Q: What does DFT (PBEsol) give for CaCu<sub>8</sub>As<sub>4</sub> (I4/m, #87)?
A: The elastic constant C33 is 144.1 GPa, the elastic constant C44 is 40.56 GPa, the Poisson's ratio (Hill average) is 0.377, the longitudinal speed of sound in a polycrystal is 4.097 km/s, the transverse speed of sound in a polycrystal is 1.818 km/s and the elastic Debye temperature is 247.0 K.

Q: What does TASK give for a (100)-oriented film of SrAl<sub>2</sub>Te<sub>4</sub> (about 12 Å thick (on the ordered crystal's own axes))?
A: The ionization energy is 5.9 eV.

Task: estimate the SOGGA result for LiCu<sub>2</sub>AgCl<sub>4</sub> (I-4, #82).
Answer: reflectance at 589 nm 13.19 %, refractive index at 589 nm 2.129, extinction coefficient at 589 nm 0.140, refractive index at 193 nm 2.244 and extinction coefficient at 193 nm 0.816

Q: What does DFT-LDA give for a two-dimensional crystal of In<sub>2</sub>S<sub>3</sub> (Cm, #8) (3 layers) (remark: doubtful)?
A: The electron affinity is 5.3 eV.

Task: estimate the SG4 result for the InNiSb (110) surface (F-43m, #216) (8.7 Å film).
Answer: work function 4.3 eV

Q: What does r2SCAN meta-GGA give for a P substitutional on Te (P<sub>Te</sub>) (site 1 of 2) in ordered HfS<sub>0.4</sub>Se<sub>1.2</sub>Te<sub>0.4</sub> (P3m1, #156) (1 in 6) (remark: doubtful: it includes the strain energy of another functional's geometry)?
A: The substitution energy is 1.0 eV.

Task: estimate the vdW-DF-cx result for SrAg<sub>2</sub>Al<sub>5</sub> (Immm, #71).
Answer: density of states within about 0.4 eV of the Fermi level 0.301 states/eV per atom

Task: estimate the DFT (PBEsol) result for the (111) surface of K2GeF6 (Fm-3m) (14.2 Å film).
Answer: theoretical smallest direct gap 6.315 eV

Task: estimate the DFT-LDA result for the (110) surface of CaScZnGa (F-43m) (9.7 Å film).
Answer: density of states within about 0.2 eV of the Fermi level 0.752 states/eV per atom

Q: What does HSE06 hybrid DFT give for a N substitutional on O (N<sub>O</sub>) (site 1 of 3) in K<sub>2</sub>S<sub>2</sub>O<sub>5</sub> (P2<sub>1</sub>/m, #11) (1 in 20)?
A: The substitution energy is 4.5 eV.

Q: What does DFT-LDA give for a two-dimensional crystal of Ge<sub>2</sub>O<sub>3</sub>?
A: The electron affinity is 2.4 eV.

Task: estimate the TPSS result for the ordered Si<sub>0.5</sub>Ge<sub>0.25</sub>Sn<sub>0.25</sub> (100) surface (Ama2, #40) (8.0 Å film, hydrogen-capped).
Answer: ionization energy 4.6 eV

Task: estimate the DFT-LDA result for a neutral vacancy on the C sublattice (v<sub>C</sub>) (site 1 of 6) in VSiC<sub>2</sub> (P3m1, #156) (48-atom cell, from the pure elements) (remark: doubtful: it includes the strain energy of another functional's geometry).
Answer: formation energy 1.3 eV

Q: What does HSEsol give for the LaSnO (100) surface (P4/nmm, #129) (6.1 Å film)?
A: The theoretical band gap is 0.0 eV.

Q: What does r2SCAN meta-GGA give for a neutral missing titanium atom (VTi) (site 1 of 2) in Nb1 O8 Ti2 W1 (Cmm2) (24-atom supercell, referenced to the pure elements)?
A: The formation energy is 3.5 eV.

Q: What does vdW-DF2 give for ordered ZnGa<sub>1.5</sub>In<sub>1.5</sub> (C2/m, #12)?
A: The density of states within about 0.4 eV of the Fermi level is 0.396 states/eV per atom.

Q: What does DFT (PBEsol) give for La<sub>3</sub>FeC<sub>3</sub> (Cmcm, #63)?
A: The lowest optical phonon at the zone centre (negative if imaginary) is 65.82 cm⁻¹.

Task: estimate the DFT (PBEsol) result for a Ni substitutional on Hg (Ni<sub>Hg</sub>) in tiemannite (HgSe) (1 in 16) (remark: doubtful: the moment doesn't fit the electron count, so bands are partly filled on this k-mesh).
Answer: theoretical gap between filled and empty levels 0.000 eV

Q: What does rSCAN give for Zr<sub>2</sub>VCN<sub>2</sub> (P3m1, #156)?
A: The density of states within about 0.4 eV of the Fermi level is 0.419 states/eV per atom.

Q: What does HSE06 hybrid DFT give for the (110) surface of TiVWMn (F-43m) (6.4 Å film) (remark: doubtful: it includes the strain energy of another functional's geometry)?
A: The surface energy is 2.9 J/m2.

Q: What does r2SCAN+D4 give for a Zn substitutional on Mg (Zn<sub>Mg</sub>) in MgGa<sub>2</sub> (I4/mmm, #139) (1 in 9)?
A: The density of states within about 0.4 eV of the Fermi level is 0.357 states/eV per atom.

Task: estimate the rVV10 result for a two-dimensional crystal of NpSe<sub>3</sub> (P2<sub>1</sub>/m, #11) (2 layers).
Answer: mean distance to the nearest neighbour 2.658 Å, height between the outermost atoms 15.77 Å and mean spacing of the layers 9.406 Å

Task: estimate the r2SCAN meta-GGA result for the Ti<sub>2</sub>Pd<sub>2</sub>Sn (0001) surface (R-3m, #166) (9.5 Å film).
Answer: surface energy 1.8 J/m2

Q: What does HSE06 hybrid DFT give for a neutral vacancy on the Al sublattice (V<sub>Al</sub>) (8-fold site) in Ru<sub>3</sub>Ir<sub>2</sub>Cu<sub>2</sub>Al<sub>3</sub> (P-1, #2) (30-atom cell, from the pure elements) (remark: doubtful: it includes the strain energy of another functional's geometry)?
A: The formation energy is 5.1 eV.